Calculated properties

SiO₂ (amorphous, ordinary density, from bond switching), reaction Si-O + HCl → Si-Cl + H-O of one molecule with one Si-O bond, at a typical Si–O–Si linkage of 127°, breaking bond 1.62 Å, target Si bonded to 4 O, leaving O to 2 Si | r²SCAN+rVV10 (remark: the glass is a bond-switching model; the highest of 2 saddles; rough, as the saddle's unstable mode wasn't resolved) | ΔE_ZPE at the TS (vs. free gas + empty glass) 0.13 eV
glassy SnO₂, reaction Sn-O + H2O → Sn-OH + H-O of one molecule with one Sn-O bond, single typical site: bond length 2.04 Å, Sn under attack with 7 O neighbors, departing O with 3 Sn neighbors and angles to the bond of 109° and 133° | r²SCAN+rVV10 (remark: a learned potential made the glass; rough, as the saddle's unstable mode wasn't resolved) | ΔE_ZPE at the TS (vs. free gas + empty glass) 0.08 eV
glassy HfAl₂O₅, reaction Al-O + H2 → Al-H + H-O of one molecule with one Al-O bond, for one 1.66 Å Al–O bond chosen for its low-energy transition state, attacked Al coordinated by 4 O, leaving O by 2 Al, Al–O–Al angle 139° | r²SCAN+rVV10 (remark: a learned potential made the glass; other bonds change too; the attacked bond doesn't fully break) | ΔE_ZPE at the TS (vs. free gas + empty glass) 0.24 eV | ZPE correction to ΔE_rxn (relative to the separated gas molecule and glass) 0.25 eV
amorphous GeSe, reaction Ge-Ge + H2S → Ge-SH + H-Ge of one molecule with one Ge-Ge bond, at one 2.6 Å bond picked as typical, with the attacked Ge bonded to 3 Se and 1 Ge, and the leaving Ge to 2 Se and 1 Ge at angles of 94° and 103° to the bond | r²SCAN+rVV10 (remark: a learned potential made the glass; the attacked bond doesn't fully break) | ΔE_ZPE at the TS (vs. free gas + empty glass) 0.00 eV | ZPE correction to ΔE_rxn (relative to the separated gas molecule and glass) 0.06 eV